r²SCAN ΔSCF on r²SCAN+rVV10 geometries gives a surface Hf atom (bonded to 6 O, and to O of the adsorbate; 3.3 Å below the adsorbate-free surface's top heavy atom) beside intact adsorbed Si(OEt)4 on am-HfO2 with a surface OH concentration of 6.7 per nm² (surface coverage 0.84 nm⁻²) (remark: its lab check passed, but had no case like this; one small patch, and a learned potential made the glass; its calibration, in a metal, may not carry over; a bond of the surface opens; less sure for a transition metal in a compound) a Hf 4f7/2 BE (vs. E_vac of the adsorbate-free surface, one-point calibration to experiment) of 20.99 eV.